Computed values

HISS run on RuMn3Y2Si4 (#21) finished: N(E) within ~0.4 eV of EF = 0.238 states/eV per atom, DOS spin polarization near EF = 10.77 %, maximum site-projected spin moment = 4.288 μ_B